Calculated properties

Within r²SCAN+rVV10 with HSE06 band edges, an As antisite on the Al site (As_Al) in AgAl3As2Te2 (P-4m2) (Wyck. 2f, x/a = 0.5, y/b = 0.5, z/c = 0.28) (remark: further charges may be stable) is found to have a zero phonon line (hole capture at charge -2) of 1.11 eV, a relaxation energy (hole capture at charge -2) of 0.31 eV, an emission peak if radiative (hole capture at charge -2) of 0.80 eV and an emission width at 300 K (hole capture at charge -2) of 0.30 eV. The (001) surface of FeSnF4 (P-1) (ending in Sn over 2 F) was studied in r²SCAN+U, where its moment within spheres of topmost atoms (Fe) equals 3.44 μB. A H interstitial defect (H_i) in KNa2P3O9 (P-1) (at the defect's most favorable μ limit) was studied in r²SCAN with HSE06 band edges, where its formation energy with Fermi level at valence band top (charge +1) equals -1.96 eV and its formation energy with Fermi level at valence band top (charge -1) equals 5.96 eV. A (100) slab of yttrium silver sulfide YAgS2 (Pnma) (top layer S, then Ag) was studied in DFT-r2SCAN, where its outer atoms move out from slab middle (S) equals 0.17 Å.